Computed values

r²SCAN+rVV10 run on C32H26Mn2N4O10 in P-1, triclinic finished: elastic constant C45 = -3.1 GPa, elastic constant C46 = -6.1 GPa, elastic constant C56 = 4.5 GPa
r2SCAN run on La4Au in I4/m, tetragonal finished: elastic constant C11 = 40.0 GPa, elastic constant C12 = 22.8 GPa, elastic constant C13 = 18.0 GPa, elastic constant C33 = 60.2 GPa, elastic constant C44 = 18.5 GPa, elastic constant C66 = 15.6 GPa
r2SCAN run on anti-bixbyite trimagnesium diphosphide finished: elastic constant C11 = 97.7 GPa, elastic constant C12 = 43.7 GPa, elastic constant C44 = 42.9 GPa
r2SCAN run on Ca3Sc2TaN6 in C2/m, monoclinic finished: elastic constant C46 = 8.8 GPa
r2SCAN run on Ti12TaSn3 in Pmmm, orthorhombic finished: elastic constant C44 = 45.1 GPa, elastic constant C55 = 51.4 GPa, elastic constant C66 = 50.8 GPa
r2SCAN run on MgZn11Al in C2/m, monoclinic finished: elastic constant C46 = -1.3 GPa
r2SCAN run on Mg2AuZn in P21/m, monoclinic finished: elastic constant C46 = 2.9 GPa
r2SCAN run on Ca2Ni4ZnGe3 in P-4m2, tetragonal finished: elastic constant C11 = 163 GPa, elastic constant C12 = 52.4 GPa, elastic constant C13 = 97.1 GPa, elastic constant C33 = 136 GPa, elastic constant C44 = 45.4 GPa, elastic constant C66 = 24.5 GPa
r²SCAN+rVV10 run on (H3O)2SiF6·2H2O in P21/c, monoclinic finished: elastic constant C44 = 2.1 GPa, elastic constant C55 = 5.3 GPa, elastic constant C66 = 8.8 GPa, elastic constant C15 = -3.9 GPa, elastic constant C25 = -1.8 GPa, elastic constant C35 = -2.2 GPa
r2SCAN run on Ag5Zn7 in C2/m, monoclinic finished: elastic constant C44 = 37.2 GPa, elastic constant C55 = 17.6 GPa, elastic constant C66 = 31.8 GPa, elastic constant C15 = -1.0 GPa, elastic constant C25 = -1.5 GPa, elastic constant C35 = 2.6 GPa
r2SCAN run on titanite (calcium titanosilicate) in C2/c, monoclinic finished: elastic constant C44 = 53.9 GPa, elastic constant C55 = 106 GPa, elastic constant C66 = 72.0 GPa, elastic constant C15 = 47.2 GPa, elastic constant C25 = 8.3 GPa, elastic constant C35 = -17.6 GPa
r2SCAN run on LiAsSe2 in Cc finished: elastic constant C46 = 0.1 GPa